Computed values

Q: What does DFT (r2SCAN) give for ScZr6N8 [Fm-3m]?
A: The λ at the reflectance dip is 520 nm and the reflectance at the dip is 10 %.

Task: estimate the DFT (r2SCAN) result for Sc5MgNi4 [P4/mmm].
Answer: λ at the reflectance dip 440 nm and reflectance at the dip 37 %

Task: estimate the DFT (r2SCAN) result for LaNiSn [P-62m].
Answer: λ at the reflectance dip 610 nm and reflectance at the dip 50 %

Q: What does r2SCAN+rVV10 give for Ba2Sb2Te [I4/mmm]?
A: The λ at the reflectance dip is 490 nm and the reflectance at the dip is 21 %.

Task: estimate the DFT (r2SCAN) result for MgNiIn2 [Cmcm].
Answer: λ at the reflectance dip 630 nm and reflectance at the dip 54 %

Q: What does r2SCAN+rVV10 give for TiSiTe [P4/nmm]?
A: The λ at the reflectance dip is 490 nm and the reflectance at the dip is 41 %.

Task: estimate the DFT (r2SCAN) result for YNiIn [P-62m].
Answer: λ at the reflectance dip 630 nm and reflectance at the dip 50 %

Q: What does DFT (r2SCAN) give for Ca2Ni3GaGe4 [P-4m2]?
A: The λ at the reflectance dip is 420 nm and the reflectance at the dip is 38 %.

Task: estimate the DFT (r2SCAN) result for Y2RhSe [Cmcm].
Answer: λ at the reflectance dip 400 nm and reflectance at the dip 33 %

Q: What does DFT (r2SCAN) give for La2ScAlO [P4/mmm]?
A: The λ at the reflectance dip is 660 nm and the reflectance at the dip is 50 %.

Task: estimate the DFT (r2SCAN) result for Fe7Zn [Fm-3m].
Answer: λ at the reflectance dip 440 nm and reflectance at the dip 50 %

Task: estimate the DFT (r2SCAN) result for Ti3IrO [Cmcm].
Answer: λ at the reflectance dip 440 nm and reflectance at the dip 47 %

Task: estimate the DFT (r2SCAN) result for MgHf2Pd3 [P-3m1].
Answer: λ at the reflectance dip 430 nm and reflectance at the dip 31 %

Task: estimate the DFT (r2SCAN) result for CaSi2 [P4332].
Answer: λ at the reflectance dip 470 nm and reflectance at the dip 47 %

Task: estimate the DFT (r2SCAN) result for SrLaPt2Zn2 [P-3m1].
Answer: λ at the reflectance dip 480 nm and reflectance at the dip 42 %

Task: estimate the DFT (r2SCAN) result for ZrRhPdAl [F-43m].
Answer: λ at the reflectance dip 500 nm and reflectance at the dip 34 %

Task: estimate the DFT (r2SCAN) result for TaV5 [P63/mmc].
Answer: λ at the reflectance dip 400 nm and reflectance at the dip 54 %

Q: What does DFT (r2SCAN) give for SrPt4Sn12 [Im-3]?
A: The λ at the reflectance dip is 630 nm and the reflectance at the dip is 48 %.

Q: What does DFT (r2SCAN) give for SrScZn4 [P6/mmm]?
A: The λ at the reflectance dip is 560 nm and the reflectance at the dip is 45 %.

Task: estimate the DFT (r2SCAN) result for NbRhPtZn [I-4m2].
Answer: λ at the reflectance dip 650 nm and reflectance at the dip 51 %

Task: estimate the DFT (r2SCAN) result for Mn5NiRh4 [P4/mmm].
Answer: λ at the reflectance dip 460 nm and reflectance at the dip 43 %

Task: estimate the DFT (r2SCAN) result for CuAg2Au9 [P4/mmm].
Answer: λ at the reflectance dip 430 nm and reflectance at the dip 41 %

Task: estimate the DFT (r2SCAN) result for Sc5Cu2Bi [I4/mcm].
Answer: λ at the reflectance dip 440 nm and reflectance at the dip 34 %

Q: What does DFT (r2SCAN) give for Hf8C3N3S2 [P-3m1]?
A: The λ at the reflectance dip is 420 nm and the reflectance at the dip is 34 %.

Task: estimate the DFT (r2SCAN) result for SrBi(BO3)2 [C2/c].
Answer: λ at the reflectance dip 690 nm and reflectance at the dip 7 %

Task: estimate the DFT (r2SCAN) result for CaFeRuGe2 [I-4m2].
Answer: λ at the reflectance dip 460 nm and reflectance at the dip 44 %

Q: What does DFT (r2SCAN) give for La2RuRhP2O2 [P-4m2]?
A: The λ at the reflectance dip is 450 nm and the reflectance at the dip is 34 %.

Task: estimate the DFT (r2SCAN) result for Sr3Ir4Ge4 [I-43m].
Answer: λ at the reflectance dip 440 nm and reflectance at the dip 32 %

Task: estimate the DFT (r2SCAN) result for TiMnCoPt [F-43m].
Answer: λ at the reflectance dip 420 nm and reflectance at the dip 54 %

Task: estimate the DFT (r2SCAN) result for Cu2Ag2AuZn2 [C2/m].
Answer: λ at the reflectance dip 420 nm and reflectance at the dip 48 %

Q: What does DFT (r2SCAN) give for Cr2PdC [R3m]?
A: The λ at the reflectance dip is 530 nm and the reflectance at the dip is 49 %.

Task: estimate the DFT (r2SCAN) result for Ti4GaSnC2 [P-6m2].
Answer: λ at the reflectance dip 450 nm and reflectance at the dip 43 %